Simulation summary

With PBE0, we obtain for Li2BaCl4 in I422 (remark: the crystal is unstable) a width of the electrochemical stability window vs. Li of 3.75 V.
Calculations on ordered Cs0.5Li0.5Cl in P4/nmm with PBE0 (remark: the crystal is unstable) yield a width of the electrochemical stability window vs. Li of 3.85 V.